Calculated properties

crystal	space group	theory	Fermi-level density of states [per eV per atom]
tetragonal Co₄RuAl₅	No. 123	r2SCAN	0.24
YBiTe	I4/mmm	r2SCAN+rVV10	0.11
monoclinic Ba₄Ni₃C₅	No. 12	r2SCAN	0.30
monoclinic Sr₂YScSe₄	No. 10	r2SCAN+rVV10	0.44
hexagonal Y₃RhGa₃Si₂	No. 189	r2SCAN	0.22
Mg6PdPt	R-3m	r2SCAN	0.34
rhombohedral SrCa₂Pt₉	No. 166	r2SCAN	0.50
orthorhombic RhGaAl₂	No. 63	r2SCAN	0.28
TiVInC	P-3m1	r2SCAN	0.50
orthorhombic Mg₃Pd₅	No. 55	r2SCAN	0.27
tetragonal Y₂Pt₄CuAl₃	No. 115	r2SCAN	0.42
monoclinic Y₆Bi₂AsTe₃	No. 12	r2SCAN+rVV10	0.35
tetragonal Y₃Ag₂Au	No. 123	r2SCAN	0.53
In5Ga6Sn	C2/m	r2SCAN	0.39
tetragonal Pd₆GaBi	No. 123	r2SCAN	0.27
orthorhombic NbNi₂TeSe	No. 62	r2SCAN+rVV10	0.59